Calculated properties

SrYSi4N7 (space group P63mc)
functional: r2SCAN+rVV10
total magnetic moment per atom: 0.00 μB/atom